Calculated properties

According to r2SCAN on r2SCAN+rVV10 geometries, reacted MeSO3H (split into CH3O2S (on Ti) and OH (on Ti)) on bare TiN(100) (coverage 0.86 per nm²) (remark: other products may be lower) has a WF after adsorption of 3.12 eV. At the r2SCAN on r2SCAN+rVV10 geometries level, reacted SiH(NMe2)3 (split into C6H18N3Si (on Co) and H (on Co)) on adsorbate-free Co(0001) (adsorbate coverage of 1.19 per nm²) (remark: other products may be lower) shows a WF after adsorption of 3.35 eV. According to r2SCAN on r2SCAN+rVV10 geometries, reacted SOCl2 (split into OS (on Ni and Si) and 2 × Cl (on Si)) on NiSi(010) (clean surface, Pnma indexing, b = shortest axis) (adsorbate coverage of 0.89 per nm²) (remark: the thin slab distorts; the surface is metastable, as it has a lower form; other products may be lower) has a WF after adsorption of 5.22 eV. At the r2SCAN on r2SCAN+rVV10 geometries level, reacted InMe3 (split into C2H6In (on Al and Ni) and CH3 (on Al and Ni)) on bare NiAl(110) (coverage 1.08 per nm²) (remark: other products may be lower) shows a WF after adsorption of 4.38 eV. According to r2SCAN on r2SCAN+rVV10 geometries, intact adsorbed HNMe2 on Mo(110) slab with a p(2×1) array of O adatoms in threefold-coordinated hollows (½ monolayer) (adsorbate coverage of 0.89 per nm²) has a WF after adsorption of 4.16 eV. At the r2SCAN on r2SCAN+rVV10 geometries level, reacted GaEt3 (split into C4H10Ga (on Si and Ti) and C2H5 (on Si and Ti)) on bare C54-TiSi2(001) (coverage 0.64 per nm²) (remark: the thin slab distorts; the surface is metastable, as it has a lower form; other products may be lower) shows a WF after adsorption of 3.34 eV. According to r2SCAN on r2SCAN+rVV10 geometries, reacted TiI4 (split into I3Ti (on Al and Ru) and I (on Al and Ru)) on clean RuAl(110) (adsorbate coverage of 1.00 per nm²) (remark: other products may be lower) has a WF after adsorption of 4.34 eV. At the r2SCAN on r2SCAN+rVV10 geometries level, reacted AlMe2Cl (split into CH3AlCl (on Ir and O) and CH3 (on O)) on Ir(111) with one fcc-bound O atom per four top-layer Ir atoms (2×2 periodicity) (adsorbate coverage of 0.98 per nm²) (remark: other products may be lower) shows a WF after adsorption of 5.35 eV. According to r2SCAN on r2SCAN+rVV10 geometries, intact adsorbed SiMe3(OMe) on bare W(110) (coverage 0.88 per nm²) has a WF after adsorption of 3.60 eV. At the r2SCAN on r2SCAN+rVV10 geometries level, reacted EtCOOH (split into C3H5O (on Co and Si) and OH (on Si)) on adsorbate-free CoSi2(111) cut to expose an intact Si-Co-Si sandwich layer (adsorbate coverage of 0.91 per nm²) (remark: other products may be lower) shows a WF after adsorption of 4.68 eV. At the r2SCAN on r2SCAN+rVV10 geometries level, intact adsorbed MoO2Cl2 on adsorbate-free Al(111) (adsorbate coverage of 0.91 per nm²) (remark: partly dissociated, with a bond stretched by over 18%; at best metastable, as a reacted form is lower) shows a WF after adsorption of 4.76 eV. At the r2SCAN on r2SCAN+rVV10 geometries level, reacted GeCl4 (split into ClGe (on Ru) and 3 × Cl (on Ru)) on adsorbate-free Ru(0001) (adsorbate coverage of 0.99 per nm²) (remark: other products may be lower) shows a WF after adsorption of 5.29 eV.